RuAl2(111) covered by AlSb(110)
functional: r²SCAN+rVV10
work of separation W_sep: 1.64 J/m^2
minimum distance across the interface d_min: 2.47 Å
interfacial dipole: 0.284 eV

Fm-3m KF(100) on R-3m Sr3P2O8(01-12)
functional: r²SCAN+rVV10
work of separation W_sep: 0.581 J/m^2
minimum distance across the interface d_min: 2.40 Å
interfacial dipole: -1.21 eV

tetragonal PbTiO3(100) covered by CsCl(110)
functional: r²SCAN+rVV10
work of separation W_sep: 0.623 J/m^2
minimum distance across the interface d_min: 2.68 Å
interfacial dipole: -1.16 eV

P63/mmc Co(10-10) on P4/nmm NdOBr(001)
functional: r²SCAN+rVV10
remark: this method failed a lab check: work of separation
work of separation W_sep: 0.500 J/m^2

TiRu(100) covered by Mo2N(001)
functional: r²SCAN+rVV10
work of separation W_sep: 5.69 J/m^2
minimum distance across the interface d_min: 2.01 Å
Φ(Mo2N) − Φ(TiRu): -0.355 eV

Pd3B(001) covered by HfB2(10-11)
functional: r²SCAN+rVV10
work of separation W_sep: 3.54 J/m^2
minimum distance across the interface d_min: 1.67 Å
Φ(HfB2) − Φ(Pd3B): -0.612 eV

TiO2(101) (I4_1/amd) covered by InF3(01-12)
functional: r²SCAN+rVV10
work of separation W_sep: 1.02 J/m^2
minimum distance across the interface d_min: 2.01 Å
interfacial dipole: 0.854 eV

Sr3SiO5(110) covered by WS2(0001)
functional: r²SCAN+rVV10
work of separation W_sep: 0.364 J/m^2
minimum distance across the interface d_min: 2.91 Å
interfacial dipole: 0.536 eV

AlF3(10-11) covered by hexagonal Co(0001)
functional: r²SCAN+rVV10
remark: this method failed a lab check: work of separation
work of separation W_sep: 0.655 J/m^2

SrAgP(10-12) covered by NaI(100)
functional: r²SCAN+rVV10
work of separation W_sep: 0.521 J/m^2
minimum distance across the interface d_min: 2.81 Å
interfacial dipole: -0.787 eV

AlAs(110) covered by orthorhombic SrZrO3(001)
functional: r²SCAN+rVV10
work of separation W_sep: 1.84 J/m^2
minimum distance across the interface d_min: 1.77 Å
interfacial dipole: -1.48 eV

Pt(111) covered by Pd(111)
functional: r²SCAN+rVV10
work of separation W_sep: 4.13 J/m^2
minimum distance across the interface d_min: 2.74 Å
Φ(Pd) − Φ(Pt): -0.562 eV

CsCl(110) covered by PbI2(0001) [4H polytype]
functional: r²SCAN+rVV10
work of separation W_sep: 0.172 J/m^2
minimum distance across the interface d_min: 3.67 Å
interfacial dipole: 0.130 eV

P63mc BeO(11-20) on R-3m RbNdSe2(10-14)
functional: r²SCAN+rVV10
work of separation W_sep: 0.415 J/m^2
minimum distance across the interface d_min: 2.49 Å
interfacial dipole: 0.473 eV

RuO2(110) covered by ZrRu(110)
functional: r²SCAN+rVV10
work of separation W_sep: 4.41 J/m^2
minimum distance across the interface d_min: 1.93 Å
Φ(ZrRu) − Φ(RuO2): -1.13 eV

GaS(0001) covered by TiO2(110) (P4_2/mnm), lattice match 2
functional: r²SCAN+rVV10
work of separation W_sep: 0.261 J/m^2
minimum distance across the interface d_min: 3.04 Å
interfacial dipole: -0.131 eV

Fm-3m PtIn2(111) on Fm-3m CaS(100)
functional: r²SCAN+rVV10
remark: this method failed a lab check: work of separation
work of separation W_sep: 0.771 J/m^2

Zn3Mo2O9(001) covered by CdO(100)
functional: r²SCAN+rVV10
work of separation W_sep: 1.09 J/m^2
minimum distance across the interface d_min: 1.99 Å
interfacial dipole: -1.22 eV

WP2(021) covered by NbC(100), lattice match 4
functional: r²SCAN+rVV10
work of separation W_sep: 1.58 J/m^2
minimum distance across the interface d_min: 1.79 Å
Φ(NbC) − Φ(WP2): -1.72 eV

BaSnO3(100) covered by SrF2(111), lattice match 3
functional: r²SCAN+rVV10
work of separation W_sep: 0.747 J/m^2
minimum distance across the interface d_min: 2.10 Å
interfacial dipole: -0.291 eV

P63/mmc WSe2(0001) on P41212 TeO2(101)
functional: r²SCAN+rVV10
work of separation W_sep: 0.269 J/m^2
minimum distance across the interface d_min: 3.27 Å
interfacial dipole: -0.0563 eV

F-43m ZnTe(110) on R-3 Ba2BiSbO6(10-14)
functional: r²SCAN+rVV10
work of separation W_sep: 0.527 J/m^2
minimum distance across the interface d_min: 1.96 Å
interfacial dipole: 1.42 eV

Sm2O2Se(01-11) covered by LiBr(100)
functional: r²SCAN+rVV10
work of separation W_sep: 0.796 J/m^2
minimum distance across the interface d_min: 1.90 Å
interfacial dipole: 0.497 eV

P-3m1 Pr2O2S(0001) on P63/mmc WS2(0001)
functional: r²SCAN+rVV10
work of separation W_sep: 0.407 J/m^2
minimum distance across the interface d_min: 2.95 Å
interfacial dipole: -0.0732 eV

C2/c Nb2O5(100) on P21/m ZrSe3(001)
functional: r²SCAN+rVV10
work of separation W_sep: 0.343 J/m^2
minimum distance across the interface d_min: 3.14 Å
interfacial dipole: 0.396 eV

interface between Cu(111) and Mo2N(101)
functional: r²SCAN+rVV10
work of separation W_sep: 2.74 J/m^2
W_adh (upper limit 2 × metal surface energy): 2.74 J/m^2
angle of contact: 61.3 °
film–substrate separation: 1.77 Å

hexagonal CdS(0001)A covered by PbS(111)
functional: r²SCAN+rVV10
work of separation W_sep: 0.627 J/m^2
minimum distance across the interface d_min: 2.57 Å
interfacial dipole: -0.460 eV

TaB(010) covered by TiN(100), lattice match 2
functional: r²SCAN+rVV10
work of separation W_sep: 2.91 J/m^2
minimum distance across the interface d_min: 2.22 Å
Φ(TiN) − Φ(TaB): -1.56 eV

Y2SiO5(20-1) covered by CaF2(110)
functional: r²SCAN+rVV10
work of separation W_sep: 1.00 J/m^2
minimum distance across the interface d_min: 2.16 Å
interfacial dipole: -1.52 eV

perovskite CaSnO3(010) covered by LiI(110)
functional: r²SCAN+rVV10
work of separation W_sep: 0.821 J/m^2
minimum distance across the interface d_min: 1.87 Å
interfacial dipole: 0.563 eV

BaBiO3(10-1) covered by NaBr(110)
functional: r²SCAN+rVV10
work of separation W_sep: 0.598 J/m^2
minimum distance across the interface d_min: 2.20 Å
interfacial dipole: -0.568 eV

Sb2S3(100) covered by TiO2(112) (I4_1/amd)
functional: r²SCAN+rVV10
work of separation W_sep: 0.238 J/m^2
minimum distance across the interface d_min: 2.52 Å
interfacial dipole: 0.379 eV